YZnPO in R-3m / DFT-r2SCAN / field gradient Vzz (Y): -0.028 ×10²¹ V/m² / field gradient's asymmetry (Y): 0.00 / field gradient Vzz (Zn): 3.58 ×10²¹ V/m² / field gradient's asymmetry (Zn): 0.00 / quadrupole coupling size (Zn): 10.6 MHz / highest NQR line (Zn): 3.17 MHz
LaCrWO6 in P-31c / r²SCAN+U / quadrupole coupling size (O): 1.15 MHz / highest NQR line (O): 0.315 MHz
RaNiIO6 in P312, no. 149 / DFT-r2SCAN / mean Bader charge (Ra): 1.75 e / mean Bader charge (Ni): 1.47 e / mean Bader charge (I): 3.58 e / mean Bader charge (O): -1.13 e
EuAg2Te2 in P-3m1, no. 164 / r²SCAN+rVV10 / electron density of states mass: 0.058 m_e / effective density of conduction states at 300 K: 3.5e+17 per cm³ / distance to the next conduction band of its spin: 0.75 eV / distance to the conduction bottom of the other spin: 0.17 eV / hole mass: 1.3 m_e / hole density of states mass: 1.6 m_e
FrKH4 in P1, no. 1 / r²SCAN shifted to the HSE06 gap / onset of direct absorption at 1 per μm: 3.86 eV / theoretical onset above band gap: 0.08 eV / onset of direct absorption at 10 per μm: 4.02 eV / direct absorption at 589 nm: 0.00 per μm / efficiency of an ideal solar cell 0.5 μm thick by direct absorption: 0.1 %
CsK(ClO4)2 in R-3m, no. 166 / r²SCAN shifted to the HSE06 gap / onset of direct absorption at 1 per μm: 8.91 eV / theoretical onset above band gap: 1.03 eV / onset of direct absorption at 10 per μm: 9.12 eV / direct absorption at 589 nm: 0.00 per μm / efficiency of an ideal solar cell 0.5 μm thick by direct absorption: 0.0 %
BaAg2SiSe2S2 in C2, no. 5 / r²SCAN+rVV10 / electron density of states mass: 0.22 m_e / effective density of conduction states at 300 K: 2.7e+18 per cm³ / distance to the next conduction band: 1.72 eV / hole mass: 0.48 m_e / hole density of states mass: 0.48 m_e / effective density of valence states at 300 K: 8.5e+18 per cm³
SrHgRuO5 in P63/m, no. 176 / r²SCAN shifted to the HSE06 gap / refractive index at long wavelengths: 2.24 / electronic permittivity: 5.02 / refractive index at 589 nm: 2.39 / birefringence at long wavelengths: 0.069 / birefringence at 589 nm: 0.142 / onset of direct absorption at 1 per μm: 2.51 eV
Zn4MnS5 in Cm, no. 8 / DFT-r2SCAN / electron density of states mass: 0.27 m_e / effective density of conduction states at 300 K: 3.5e+18 per cm³ / distance to the next conduction band of its spin: 0.34 eV / hole mass: 1.2 m_e / hole density of states mass: 1.8 m_e / effective density of valence states at 300 K: 6.2e+19 per cm³
Pr2H2Br3Cl in P3m1, no. 156 / r²SCAN+rVV10 / formation energy: -1.8 eV/atom
BaSr2CdO4 in Cmcm / r²SCAN shifted to the HSE06 gap / refractive index at 589 nm (along a): 1.97 / refractive index at 589 nm (along b): 1.98 / refractive index at 589 nm (along c): 1.94
CrRhIr in I4mm, no. 107 / DFT-r2SCAN / mean Bader basin volume (Cr): 9.8 Å³ / mean Bader basin volume (Rh): 14.9 Å³ / mean Bader basin volume (Ir): 16.3 Å³
Ba4Sb6O19 in I23, no. 197 / DFT-r2SCAN / electrons per atom (filled shells, Ba 5p): 5.9 / band centre from the valence band top (filled shells, Ba 5p): -10.51 eV / electrons per atom (filled shells, Sb 5s): 0.7 / band centre from the valence band top (filled shells, Sb 5s): -8.88 eV / electrons per atom (filled shells, Sb 5p): 1.1 / band centre from the valence band top (filled shells, Sb 5p): -5.40 eV
Tb7MnBr12 in R-3, no. 148 / DFT-HSE06 (remark: 4f levels left out) / theoretical least direct gap: 0.79 eV
Nb6CrGa2 in P-62m, no. 189 / DFT-r2SCAN / electrons per atom (filled shells, Nb 4d): 4.2 / band centre from the Fermi level (filled shells, Nb 4d): -1.86 eV / electrons per atom (filled shells, Cr 3d): 5.1 / band centre from the Fermi level (filled shells, Cr 3d): -1.78 eV / electrons per atom (filled shells, Ga 4s): 1.0 / band centre from the Fermi level (filled shells, Ga 4s): -6.90 eV
ZnInGa in P4/nmm, no. 129 / DFT-r2SCAN / shear modulus: 12.5 GPa / Young's modulus: 34.9 GPa / Poisson ratio: 0.40 / density: 7.08 g/cm³ / hydrostatic bulk modulus: 55.7 GPa / universal anisotropy index: 0.59